Q: What does rev-vdW-DF2 give for PF2 on Ru(0001)?
A: The net charge of the adsorbed species by Bader analysis is -0.16 e, the work function change upon adsorption at one adsorbate per 1.02 nm² is 0.26 eV and the top harmonic vibrational frequency of the adsorbed species is 782 cm⁻¹.

Q: What does transition-state theory on r²SCAN+rVV10 (no better than guessing on published processes) give for the initial uptake of bis(ethylcyclopentadienyl)ruthenium after the inhibitor benzotriazole (100 Pa; a full layer wherever it stays) on clean TiN(100) slab versus an a-Si3N4 slab with mixed termination (4.3 NH2 + 4.3 NH per nm²) (p_precursor = 10 Pa) (remark: this method missed its lab check on sticking probabilities; first steps on ideal surfaces, not a film's selectivity; one patch of a glass that a learned potential made; the slab has a lower form; this approach missed its lab check on selectivity; uptake on Si3N4 may be too low; uptake on TiN(100) may be too low)?
A: The lg of the uptake rate on TiN(100) relative to that on Si3N4, at 150 °C is 18.1, the lg of the uptake rate on TiN(100) relative to that on Si3N4, at 250 °C is 14.7 and the lg of the uptake rate on TiN(100) relative to that on Si3N4, at 350 °C is 12.5.

Task: estimate the rev-vdW-DF2 on r²SCAN+rVV10 geometries result for one Ar atom in SiO2 glass (deepest energy well in a single cell, centered 3.28 Å from the closest atom of the undisturbed matrix, with a closest contact of 3.30 Å between Ar and O) (remark: not checked against measurements; a learned potential made the glass).
Answer: insertion energy (from the gas phase, negative when bound) -0.25 eV

Q: What does transition-state theory on ωB97M-V//r²SCAN+rVV10 give for 3-hexyne adsorbed on a-TiO2 (4.1 OH/nm²) (A = 1.46 nm² per cell) (remark: not checked against measurements; one patch of a glass that a learned potential made)?
A: The Arrhenius activation energy for molecular desorption (250 °C) is 0.86 eV, the base-10 logarithm of the rate constant for desorption of the intact molecule in s⁻¹ at 150 °C is 6.7, the base-10 logarithm of the rate constant for desorption of the intact molecule in s⁻¹ at 250 °C is 8.7, the base-10 logarithm of the rate constant for desorption of the intact molecule in s⁻¹ at 350 °C is 10.0 and the base-10 logarithm of the rate constant for desorption of the intact molecule in s⁻¹ at 450 °C is 10.9.